Calculated properties

We ran r2SCAN on intermetallic PtAgAu2 (space group Cmmm) and found that its bulk resistivity times mean free path along the axis where the product is largest is 13.5 ×10⁻¹⁶ Ω m². When Sc8Ge3Te4Se (space group R-3m) is calculated with r2SCAN, the bulk resistivity times mean free path along the axis where the product is largest is 32.7 ×10⁻¹⁶ Ω m².